At the DFT-PBEsol level, Ag2S in #63 (-1.2% (100) biaxial strain) shows an E_strained − E_unstrained of 0.492 meV per atom and a mean in-plane stress σ_∥ (positive = tensile) of -0.306 GPa. At the CHGNet 0.3.0 (machine-learned potential) level, monoclinic AlNbO4 in C2/m (-0.5% uniaxial strain along [001]) shows an atomic volume of 12 A^3/atom.